Computed values

We ran r²SCAN+rVV10 with HSE06 band edges on a gallium monovacancy in Ga2TeSe4 (I4/m) (in the growth that favours it most) (remark: further charges may be stable) and found that its formation energy with Fermi level in mid gap is 0.38 eV.

We ran r²SCAN+rVV10 on a disordered solid solution of Bi2Te2Se0.4S0.6 (R-3m) and found that its formation energy is -0.34 eV per atom.